Task: estimate the r2SCAN meta-GGA result for a Ga atom (bonded to 5 O; 2.35 Å from the defect) at interstitial H (charge -1; as H on metal; nearest metals Ga at 1.6 Å, Ga at 2.3 Å, Ga at 2.4 Å, Ga at 2.8 Å and Ga at 3.0 Å) in indium gallium oxide (amorphous, 1 In per 5 Ga) (remark: such values missed their lab check; a learned potential made the glass; usually not the lowest form at this charge).
Answer: nuclear quadrupole coupling constant C_Q of ⁷¹Ga 15.4 MHz and EFG asymmetry parameter η 0.41

Q: What does LAK on r2SCAN geometries give for a Ga atom (bonded to 5 O; 3.88 Å from the defect) at an O vacancy holding one H (charge +1; as H on metal; the missing O was bonded to 2 Ga and 1 Zn; nearest metals Ga at 1.7 Å, Zn at 1.8 Å, Ga at 3.0 Å, Zn at 3.3 Å and Ga at 3.5 Å) in gallium zinc oxide (amorphous, 2 Ga per 1 Zn) (remark: such values missed their lab check; a learned potential made the glass)?
A: The nuclear quadrupole coupling constant C_Q of ⁷¹Ga is -8.4 MHz.

Q: What does HSE06 on r2SCAN geometries give for a Ga atom (bonded to 4 O; 3.73 Å from the defect) at interstitial H (charge +1; as a hydroxyl; nearest metals Ga at 2.2 Å, Ga at 2.4 Å, Ga at 2.7 Å, Ga at 2.7 Å and Ga at 2.8 Å) in indium gallium oxide (amorphous, 1 In per 2 Ga) (remark: such values missed their lab check; a learned potential made the glass; includes a lasting rearrangement of the glass; the sign means little, as η is near 1)?
A: The nuclear quadrupole coupling constant C_Q of ⁷¹Ga is -10.4 MHz.

Q: What does LAK on r2SCAN geometries give for a Ga atom (neighbours O at 1.82, 1.84, 1.86 and 1.87 Å; nearest metal Zn at 2.76 Å; 3.96 Å from the defect) at an O vacancy (charge +2; the missing O was bonded to 2 Ga and 1 Zn; nearest metals Zn at 2.2 Å, Ga at 2.4 Å, Ga at 2.9 Å, Zn at 3.3 Å and Ga at 3.3 Å) in gallium zinc oxide (amorphous, 5 Ga per 1 Zn) (remark: such values missed their lab check; a learned potential made the glass; includes a lasting rearrangement of the glass)?
A: The nuclear quadrupole coupling constant C_Q of ⁷¹Ga is 12.2 MHz and the EFG asymmetry parameter η is 0.29.

Q: What does LAK on r2SCAN geometries give for a Ga atom (bonded to 4 O at 1.82 to 1.88 Å) (the higher in coupling of 2 such) in amorphous InGaZnO_x (In/Ga/Zn molar ratio 1/4/1) (quenched sample no. 5, free of defects) (remark: such values missed their lab check; a learned potential made the glass)?
A: The nuclear quadrupole coupling constant C_Q of ⁷¹Ga is 10.8 MHz.

Task: estimate the LAK on r2SCAN geometries result for a Ga atom (bonded to 4 O at 1.77 to 1.91 Å) in gallium zinc oxide (amorphous, 1 Ga per 1 Zn) (quenched sample no. 8, free of defects) (remark: such values missed their lab check; a learned potential made the glass).
Answer: nuclear quadrupole coupling constant C_Q of ⁷¹Ga -17.3 MHz

Task: estimate the HSE06 on r2SCAN geometries result for a Ga atom (bonded to 5 O; 2.93 Å from the defect) at interstitial H (charge -1; as H on metal; nearest metals Ga at 1.6 Å, Ga at 1.8 Å, Ga at 2.8 Å, Ga at 2.9 Å and Ga at 3.0 Å) in amorphous Ga2O3 (remark: such values missed their lab check; a learned potential made the glass; usually not the lowest form at this charge).
Answer: nuclear quadrupole coupling constant C_Q of ⁷¹Ga 29.1 MHz